Simulation summary

Task: estimate the r²SCAN result for La2Ir3PdSn4 (P-4m2).
Answer: field gradient Vzz (La) 6.16 ×10²¹ V/m², field gradient's asymmetry (La) 0.45, quadrupole coupling size (La) 30.7 MHz, highest NQR line (La) 6.43 MHz, field gradient Vzz (Pd) 6.54 ×10²¹ V/m² and field gradient's asymmetry (Pd) 0.00

Task: estimate the r²SCAN+rVV10 result for monoclinic Rb2PbCl4F2 (C2/m, monoclinic).
Answer: field gradient Vzz (Rb) -3.08 ×10²¹ V/m², field gradient's asymmetry (Rb) 0.72, quadrupole coupling size (Rb) 9.95 MHz, highest NQR line (Rb) 5.39 MHz, field gradient Vzz (Pb) -3.58 ×10²¹ V/m² and field gradient's asymmetry (Pb) 0.45